Computed values

According to hybrid DFT (HSE06), MgO8Sb4 (space group P-1) has a computed band gap of 2.81 eV.